First-principles data

With GGA-PBEsol, we obtain for Fr1 Ga1 S2 (No. 15) an electron band mass of 0.26 m₀.

With r²SCAN, we obtain for Be1 Mg4 S1 Se4 (No. 160) an electron band mass of 0.23 m₀.